First-principles data

r2SCAN predicts that an O atom (bonded to 2 In and 2 Ga; 3.45 Å from the defect) at an O vacancy (charge +2; the missing O was bonded to 3 In and 1 Zn; nearest metals In at 2.2 Å, In at 2.4 Å, Zn at 2.5 Å, In at 2.5 Å and Zn at 3.1 Å) in amorphous InGaZnO4 (remark: not checked against measurements; a learned potential made the glass; without the cell's charged background, about 0.2 eV higher per unit of positive charge; with the core hole its sign may differ) has an initial-state O 1s binding-energy shift (relative to its element's mean in the defect-free film) of 0.28 eV and an initial-state O 1s binding-energy shift (relative to the same atom without the defect) of 0.16 eV.
r2SCAN+rVV10//rev-vdW-DF2 predicts that the reaction Ru(cymene)(tmm)* + O* → Ru(cyclo[C(CH(CH3)2)CHCHC(CH2)CHCH])(tmm)* + OH* on Ru(0001) (cymene: p-cymene, tmm: trimethylenemethane) (remark: this method puts whole depositions too far uphill) has a reaction energy (each species adsorbed separately) of -2.80 eV.
B2GP-PLYP-D3(BJ)//ωB97X-D3(BJ) gives gaseous SbF4 (name: antimony tetrafluoride) (remark: not checked against measurements) a vertical ionization energy of 11.34 eV, an adiabatic ionization energy of 9.85 eV, a vertical electron affinity of 3.66 eV, an adiabatic electron affinity of 4.66 eV and an anion vertical detachment energy of 5.40 eV.
r2SCAN+rVV10 predicts that tetragonal HfO₂:Si (P42/nmc, Si at 6.25% of cations) (in-plane cell vectors of the polar phase's (001) plane scaled by +1% biaxial strain, own orientation of lowest energy, one special quasi-random Hf₃₀Si₂O₆₄ cell) (remark: this method missed its lab check; the polar phase is strongly distorted; the tetragonal cell is distorted, and is tetragonal only on average) has an energy relative to the polar Pca21 film of -18.2 meV per formula unit.
r2SCAN gives an In atom (bonded to 6 O; 2.69 Å from the defect) at interstitial H (charge +1; as a hydroxyl; nearest metals In at 2.5 Å, In at 2.7 Å, In at 2.7 Å, Zn at 2.8 Å and Zn at 2.9 Å) in In-Zn-O in the amorphous phase (In:Zn at. ratio 1:1) (remark: such values missed their lab check, which had only other elements; a learned potential made the glass; includes a lasting rearrangement of the glass; the sign means little, as η is near 1) a quadrupole coupling C_Q of ¹¹⁵In of 152 MHz and a field-gradient asymmetry η of 0.95.
r2SCAN predicts that zinc blende GaN with O on 6.25% of the anion sites and compensating vacancies on 2.08% of the cation sites (stress-free, Ga47N45O3 cell) (remark: not checked against measurements) has an energy relative to the wurtzite phase of 16.5 meV per formula unit.
r2SCAN+rVV10 gives a surface Ni atom (bonded to 6 Al and 4 Ni, and to Ti of the adsorbate; 0.1 Å below the adsorbate-free surface's top heavy atom; one of 2 alike) beside intact adsorbed Ti(NMe2)4 on clean NiAl(110) surface (1.08 nm⁻² coverage) a shortest bond length Ni-Al of 2.38 Å, a longest bond length Ni-Al of 2.52 Å, a shortest bond length Ni-Ni of 2.71 Å, a longest bond length Ni-Ni of 2.94 Å and a bond length Ni-Ti (to the adsorbate) of 3.12 Å.
harmonic transition-state theory on r2SCAN+rVV10//rev-vdW-DF2 gives splitting of chemisorbed SiCl₄ into adsorbed SiCl₃ and a chlorine adatom on Si-terminated WSi₂(112) with the tetragonal structure (remark: the same calculation in rev-vdW-DF2 missed its lab check on barriers; the saddle is mainly another motion than the bond's breaking) a log10 of the forward rate constant in s⁻¹ (200 °C) of 6.5, a log10 of the forward rate constant in s⁻¹ (300 °C) of 7.5, a log10 of the forward rate constant in s⁻¹ (400 °C) of 8.2, a log10 of the backward rate constant in s⁻¹ (300 °C, per site at unit coverages) of -6.9 and a log10 of the reaction probability per collision from the gas (300 °C) of -4.9.
ωB97M-V//ωB97X-D3(BJ) predicts that gaseous SiMeBr (name: bromo(methyl)silicon) has a ground-state spin multiplicity of 1.
r2SCAN+rVV10 predicts that the P21/c monoclinic phase of Hf₀.₅Zr₀.₅O₂ with Ba dopants at 3.12% of cation sites and charge-neutralizing O vacancies at 1.56% of sites (in-plane cell vectors of the polar phase's (111) plane scaled by +1% biaxial strain, own orientation of lowest energy, one special quasi-random Zr₁₆Hf₁₅BaO₆₃ cell) has an effective coordination number of Ba of 6.4, a mean bond length of Ba of 2.581 Å, an effective coordination number of Hf of 6.6, a mean bond length of Hf of 2.118 Å, an effective coordination number of Zr of 6.5 and a mean bond length of Zr of 2.132 Å.
LDA gives Al-doped rutile TiO₂ with 2 Al replacing Ti and 1 O vacancy per 8 formula units (P1 configuration, lowest in energy of those found, (100) film with biaxial strain η = -2%, ideal rutile setting, single domain at T = 0 K and constant strain) (remark: the same calculation in r2SCAN+rVV10 missed its lab check; r2SCAN+rVV10 missed a lab check of how strain shifts anatase's soft mode; undoped rutile TiO2 comes out much too soft) a polarization induced by 1 MV/cm (normal to the film, in the softer sense) of 3.22 μC/cm² and an energy density stored at 1 MV/cm (normal to the film, in the softer sense) of 1.66 J/cm³.
rev-vdW-DF2 predicts that I-doped Nb(110) (one substitutional I in the topmost layer) (off-site relaxation of I) (remark: this method missed its lab check on pure metals) has a substitution energy (I taken from gaseous HI minus ½ H2, Nb returned to solid Nb) of -1.75 eV and a segregation energy (from the like site 4.6 Å deep, negative if this site is favored) of -2.60 eV.
ωB97X-D3(BJ) gives the gas-phase abstraction Cu(iPr-amd) + Cl → Cu(CH3CH(CH3)NC(CH3)NC(CH3)CH3) + HCl (iPr-amd: N,N'-diisopropylacetamidinate) a reaction entropy at 298 K and 1 bar of 18.4 J/(mol K) and a zero-point contribution to the reaction enthalpy of -15.7 kJ/mol.
HSE06 on r2SCAN geometries predicts that a Zn atom (bonded to 4 O; 2.40 Å from the defect) at interstitial H (charge -1; as H on metal; nearest metals In at 2.0 Å, In at 2.1 Å, Zn at 2.4 Å, Zn at 2.6 Å and Zn at 2.7 Å) in In-Zn-O in the amorphous phase (In:Zn at. ratio 1:3) (remark: such values missed their lab check; a learned potential made the glass; usually not the lowest form at this charge) has a quadrupole coupling C_Q of ⁶⁷Zn of -26.3 MHz.
rev-vdW-DF2 on r2SCAN+rVV10 geometries predicts that the reaction Si-O + H2 → Si-H + H-O of one molecule with one Si-O bond in organosilica glass (SiCOH) with Si:CH3 = 3:1 (model composition Si₃₀C₁₀O₅₅H₃₀) (one representative site, d(Si–O) = 1.6 Å, ∠Si–O–Si = 164°, attacked Si bound to 4 O, leaving O to 2 Si) (remark: barely checked against measurements; the glass is a bond-switching model; probably about 0.2 eV too low, to judge by coupled cluster on molecules) has a transition-state energy (relative to the free gas and the empty glass) of 2.58 eV and an activation barrier (from the molecule's lowest state beside the bond) of 2.63 eV.
harmonic transition-state theory on optB88-vdW//rev-vdW-DF2 predicts that splitting of chemisorbed SiH₃I into adsorbed SiH₃ and an iodine adatom on Si-terminated CoSi₂(111) (remark: the same calculation in rev-vdW-DF2 missed its lab check on barriers) has a log10 of the forward rate constant in s⁻¹ (200 °C) of 5.9, a log10 of the forward rate constant in s⁻¹ (300 °C) of 6.9, a log10 of the forward rate constant in s⁻¹ (400 °C) of 7.7, a log10 of the backward rate constant in s⁻¹ (300 °C, per site at unit coverages) of -1.8 and a log10 of the reaction probability per collision from the gas (300 °C) of -4.9.
HISS gives Si occupying one C site near the interface between (11-20)-oriented 4H-SiC and its SiO₂ overlayer (0.3 Å into the 4H-SiC from interface 2, at a site bonded to 1 O + 3 Si) (remark: one site in one model; the same calculation in HSE06 missed its lab check) a transition level above valence band of 4H-SiC (+1/0) of 1.59 eV.
r2SCAN+rVV10 predicts that a Si atom (in H7NSi3; bonded to 2 H and N, and to 2 W of the surface; Si-N 1.82 Å, Si-surface W 2.53 to 2.65 Å) of reacted trisilylamine (split into H8NSi3 (on W) and H (on W)) on bare W(110) surface (0.88 nm⁻² coverage) (remark: other products may be lower) has a shortest bond length Si-H of 1.48 Å, a longest bond length Si-H of 1.71 Å and a height above the adsorbate-free surface's top heavy atom of 2.1 Å.
PBE0-D3(BJ)//ωB97X-D3(BJ) predicts that gaseous RhO⁻ (triplet, anion of: rhodium monoxide) (remark: the singlet is spin-contaminated, so the true gap is probably about twice this) has an electronic energy of the singlet relative to the triplet of 0.31 eV.
r2SCAN gives interstitial H next to interstitial H in cubic Y2O3 [Ia-3] (charge 0) a Bader charge of Y (one atom 1.0 Å from the defect's centre) of 2.18 e, a Bader charge of O (one atom 1.3 Å from the defect's centre) of -1.45 e, a Bader charge of O (mean over 2 atoms 2.4 Å from the defect's centre) of -1.45 e, a Bader charge of O (one atom 3.1 Å from the defect's centre) of -1.45 e, a Bader charge of Y (one atom 3.1 Å from the defect's centre) of 2.20 e and a Bader charge of O (one atom 3.6 Å from the defect's centre) of -1.47 e.
HSE06 on r2SCAN geometries gives Nb-substituted In₂O₃ (Ia-3, 6.25% of the In sublattice, dopant concentration 1.9×10²¹ cm⁻³) (periodically repeated neutral dopants, site with 6 O neighbors and point symmetry 2, r2SCAN lattice constants of the pristine host, no SOC) (remark: this method missed its lab check; another form is close in energy, and other methods may prefer it; the Fermi level is uncertain) a Fermi level above the valence band edge of 4.240 eV and a rise of the absorption edge of 1.674 eV.
r2SCAN+rVV10 predicts that the reaction Si-O + HCl → Si-Cl + H-O of one molecule with one Si-O bond in glassy SiO₂ (one representative site, d(Si–O) = 1.62 Å, ∠Si–O–Si = 140°, attacked Si bound to 4 O, leaving O to 2 Si) (remark: this method missed its lab check on reaction energies; a learned potential made the glass; the attacked bond doesn't fully break) has a free energy of reaction (each gas at 1 bar, 25 °C) of 1.74 eV, a free energy of reaction (each gas at 1 bar, 400 °C) of 2.31 eV and a free energy of reaction (each gas at 1 bar, 900 °C) of 3.05 eV.
spin-polarized r2SCAN+rVV10 on geometries relaxed without spin predicts that a shorted capacitor of polar (Pca21) Hf0.5Zr0.5O2 (001) between Si-ended MoSi2(001) electrodes (8 cation planes thick, ordered alloy, tetragonal MoSi2 strained to fit the film, abrupt single-domain model, polarization counted from cubic fluorite, polarized from bottom to top, with one O vacancy in the outermost layer at the top interface, one per 53 Å², neutral cell) (remark: not checked against measurements) has a vacancy formation energy (relative to O2 at 0 K, uncorrected) of 4.73 eV.
rev-vdW-DF2 predicts that atomic Cl on the Al/Ir-terminated IrAl(110) surface (2.0 Cl atoms/nm², most stable site) (remark: this method missed its lab check on pure metals) has an adsorption energy (Cl taken from gaseous HCl minus ½ H2, negative if exothermic) of -0.97 eV.
r2SCAN gives a CuInP₂S₆ monolayer (CuInP₂S₆-type) (relaxed from a polar start, dipole pointing up) (remark: not checked against measurements; another form is lower than the polar one) a lattice constant of 6.114 Å, a thickness between its outer atomic planes of 3.36 Å, an out-of-plane 2D polarization (positive upward) of 4.470 pC/m and an electrostatic potential step (vacuum above minus below) of 0.505 V.
r2SCAN predicts that orthorhombic antipolar HfO₂ (space group No. 61, Pbca) containing cerium on 6.25% of its cation sites (in-plane cell vectors of the polar phase's (001) plane scaled by -1% biaxial strain, own orientation of lowest energy, one special quasi-random Hf₃₀Ce₂O₆₄ cell) (remark: not checked against measurements) has a shortest edge of the pseudocubic cell of 5.007 Å, a middle edge of the pseudocubic cell of 5.113 Å and a longest edge of the pseudocubic cell of 5.216 Å.
r2SCAN+rVV10 predicts that the etch step *Ga + *OH + HBr(g) → *Ga-Br + H2O(g) (HBr turning OH into H2O) on GaAs(110), with one OH on each top Ga and one H on each top As (lateral cell area of 1.35 nm²) (remark: the saddle covers only a later part of the step; the surface is metastable, as it has a lower form) has a Bader charge of the reacting Ga atom at the transition state of 1.09 e, a Bader charge of the reacting O atom at the transition state of -1.29 e, a Bader charge of the reacting Br atom at the transition state of -0.70 e and a Bader charge of the reacting H atom at the transition state of 0.62 e.
r2SCAN with HSE06 band edges predicts that the point defect Ge_Hf in ZrHfO₄ [P2₁, No. 4] (ordered alloy, at the chemical-potential limit that minimizes the defect formation energy, μ_Ge = -3.38 eV and μ_Hf = -9.21 eV referenced to the elements) (remark: not checked against measurements) has a formation energy with Fermi level at valence band top (charge +2) of -0.33 eV, a formation energy with Fermi level at valence band top (charge 0) of 1.27 eV, a formation energy with Fermi level at valence band top (charge -1) of 5.30 eV, a formation energy with Fermi level at valence band top (charge -2) of 8.88 eV and a formation energy with Fermi level in mid gap of 1.27 eV.
r2SCAN+rVV10 gives wurtzite Al₀.₈₃Sc₀.₁₇N with 2.08% La on the cation sublattice (zero stress, one Al₃₉Sc₈LaN₄₈ special quasirandom structure (SQS)) (remark: not checked against measurements) a lattice constant a of 3.194 Å and a lattice constant c of 5.039 Å.
LAK on r2SCAN geometries gives an O atom (bonded to 3 In and 1 Ga; 3.96 Å from the defect) at interstitial H (charge -1; as a hydroxyl; nearest metals Zn at 2.5 Å, In at 2.6 Å, In at 2.6 Å, Zn at 2.9 Å and Ga at 3.0 Å) in amorphous indium gallium zinc oxide with an atomic ratio of In:Ga:Zn = 2:2:1 (remark: such values missed their lab check; a learned potential made the glass; metals trap two of the electrons, and in HSE06 such forms are almost never as stable as charge +1; includes a lasting rearrangement of the glass) a quadrupole coupling C_Q of ¹⁷O of 2.35 MHz.
r2SCAN predicts that a Ga atom (neighbours O at 1.80, 1.81, 1.85 and 1.85 Å; nearest metal Ga at 3.02 Å; 4.53 Å from the defect) at an O vacancy (charge +1; the missing O was bonded to 3 Ga; nearest metals Ga at 1.7 Å, Ga at 1.9 Å, Ga at 2.4 Å, Ga at 3.3 Å and Ga at 3.6 Å) in non-crystalline Ga₂O₃ (remark: not checked against measurements; a learned potential made the glass; this method's Ga and In couplings were 30 to 70% too small in two measured radicals; the isotropic part lacks core polarization; this form is never the stable one in HSE06) has an isotropic ⁶⁹Ga hyperfine coupling of 77.5 MHz, a principal ⁶⁹Ga hyperfine value (smallest in size) of 74.2 MHz, a principal ⁶⁹Ga hyperfine value (middle in size) of 74.5 MHz and a principal ⁶⁹Ga hyperfine value (largest in size) of 83.9 MHz.
r2SCAN gives H at an interstitial site of the Σ5 (310)[001] symmetrical tilt boundary in CsCl-structured RuAl (0.84 nm² per solute atom) (remark: not checked against measurements) a segregation energy from an interstitial site in bulk RuAl (negative if bound) (most stable site) of -0.46 eV.